r²SCAN gives the (10-10) face of MgYAl in P63/mmc (17.4-Å-thick slab) a density of states within about 0.2 eV of the Fermi energy of 0.611 states/eV per atom. vdW-DF2 predicts that a substitutional lead impurity at the indium site (site 7 of 7) in In7AsSb6 in Cm (1 out of 21) has a density of states within about 0.4 eV of the Fermi energy of 0.113 states/eV per atom. LDA predicts that the (110) face of K2Pd2CoS4 in Fmmm (5.3-Å-thick slab) has a density of states within about 0.2 eV of the Fermi energy of 0.718 states/eV per atom, a spin polarization P close to the Fermi level of -16.93 % and a maximum spin magnetic moment on a single atom of 1.377 μ_B. GGA-PBEsol predicts that CoRu3Cu3 in Imm2 has an atomic volume of 12.2 Å^3/atom. r²SCAN gives Sr2Mg2ZnAu3Ga4 in Cm a formation energy of -0.58 eV atom⁻¹. r2SCAN+rVV10 predicts that SnPb5O8 in P-1 has an effective mass of electrons of 0.93 m0. PET-OMat-S (machine-learned potential) gives Sc6Sb2P in P-62m an incompressibility of 81 GPa. TM gives a neutral iron-on-germanium antisite in Hf6FeGe2 in P31m (cell size N_atoms = 27) a density of states within about 0.4 eV of the Fermi energy of 0.985 states/eV per atom. r²SCAN predicts that a (110)-oriented film of Ta2NbRu2Cu (~8 Å thick, outermost Ru replaced by Ir) has a calculated VBM–CBM gap of 0.00 eV. r²SCAN predicts that a neutral aluminum-site vacancy (site 3 of 4) in GaAl4N5 in Cm (supercell size: 50 atoms, reference: pure elements) has an E_form of 9.41 eV. BEEF-vdW predicts that Ba6As4BiSb in P31m has a mixing enthalpy with respect to P-62m Ba3As2Bi and P-62m Ba3As2Sb of 0.690 meV/atom. LDA gives a substitutional lead impurity at the niobium site in C15 NbCr2 (1 out of 8) a density of states within about 0.4 eV of the Fermi energy of 1.039 states/eV per atom. HSEsol gives the (110) face of CrMnIrSi in F-43m (4.1-Å-thick slab) a calculated VBM–CBM gap of 0.00 eV. r²SCAN gives a substitutional manganese impurity at the iridium site (next to 6 Cu and 6 Ir) in Ir3Cu2 in R-3m (1 out of 21) a density of states within about 0.4 eV of the Fermi energy of 0.784 states/eV per atom, a spin polarization P close to the Fermi level of -1.53 %, a total spin moment per cell of 5.463 μ_B and a maximum spin magnetic moment on a single atom of 3.904 μ_B. GGA-PBEsol predicts that a substitutional tin impurity at the silicon site (next to 6 Pt and 3 Ti) in Ti3Pt4Si4 in C2/m (1 out of 12) has a density of states within about 0.4 eV of the Fermi energy of 0.578 states/eV per atom. r²SCAN predicts that a (001)-oriented film of Fe5Co6Al (thickness ≈ 12 Å, indexed as {110} in the underlying cubic cell, Cu substituted for the outermost Co) has a work function of 4.96 eV. GGA-PBEsol predicts that the (010) surface of LaY3S6 in P21/m (4.0 Å film) has a valence band maximum below the vacuum level of 6.14 eV. GGA-PBEsol predicts that the (110) face of La2PdAs in Cmcm (8.1-Å-thick slab) has a density of states within about 0.2 eV of the Fermi energy of 0.721 states/eV per atom. HSE06 gives Y6FeSn2 in P-62m a density of states within about 0.2 eV of the Fermi energy of 0.282 states/eV per atom, a spin polarization P close to the Fermi level of 6.04 % and a maximum spin magnetic moment on a single atom of 3.064 μ_B. r²SCAN predicts that a neutral S vacancy in Mg3Cd3STe5 in P3m1 (48-atom cell, from the pure elements) has an E_form of 2.88 eV. GGA-PBEsol predicts that Nb2Al3Pt3 in Pmmn has a calculated VBM–CBM gap of 0.00 eV. r²SCAN gives the (010) face of Pd5Ag in Cmmm (5.9-Å-thick slab) (remark: doubtful) a density of states within about 0.2 eV of the Fermi energy of 1.415 states/eV per atom. r²SCAN gives a substitutional nickel impurity at the cobalt site in ZnCo2O4 (zinc cobaltite) in I41/amd (1 out of 8) a total spin moment per cell of 1 μ_B and a maximum spin magnetic moment on a single atom of 1.042 μ_B. vdW-DF-cx gives the (010) face of TaIr5 in Cmmm (5.8-Å-thick slab) (remark: doubtful: it includes the strain energy of another functional's geometry) a surface energy per unit area of 3.17 J/m^2. HSE06 predicts that Nb3WMo8 in Immm (remark: doubtful: it includes the strain energy of another functional's geometry) has a formation energy of -0.10 eV atom⁻¹. HSE03 predicts that a substitutional mercury impurity at the aluminum site (4-fold site) in Ba3Sr2Al5Sn in P-6m2 (1 out of 20) has a density of states within about 0.4 eV of the Fermi energy of 0.368 states/eV per atom. HSE06 predicts that the (001) face of Ca2NF (calcium nitride fluoride) in Fd-3m (9.9-Å-thick slab) has a nearest-neighbor distance averaged over all atoms of 2.391 Å, a height difference between the highest and lowest nuclei in the film of 7.522 Å and a minimum interatomic distance of 2.317 Å. HSEsol gives NbAl8 in R3m (far pair) a density of states within about 0.4 eV of the Fermi energy of 0.308 states/eV per atom. GGA-PBEsol predicts that HfSc7As4 in I-42m has a formation energy of -1.00 eV atom⁻¹. rev-vdW-DF2 predicts that a neutral copper-on-silicon antisite in Sc3Cu4Si2 in P-62m (supercell size: 27 atoms, reference: pure elements) (remark: doubtful: it includes the strain energy of another functional's geometry) has an E_form of 1.69 eV. MACE-MPA-0 (machine-learned potential) predicts that WTiO4 in P21212 (remark: without LO-TO splitting) has a maximum zone-center phonon frequency (no LO-TO splitting) of 632 1/cm. GGA-PBEsol predicts that a substitutional bismuth impurity at the germanium site (site 2 of 9) in Sn2Ge9Si5 in Cm (1 out of 27) has an energy of substitution of 1.39 eV.